crystal  system  method  remark  C_Q(¹¹⁵In) [MHz]  η_Q
non-crystalline InGaZnO4 formed by cooling at 270 kelvin per picosecond  In atom (bonded to 5 O; 2.74 Å from the defect) at an O vacancy (charge +2; the missing O was bonded to 3 In; nearest metals In at 2.3 Å, In at 2.5 Å, In at 2.7 Å, In at 3.2 Å and Ga at 3.5 Å)  r2SCAN  such values missed their lab check, which had only other elements; a learned potential made the glass  -162  0.64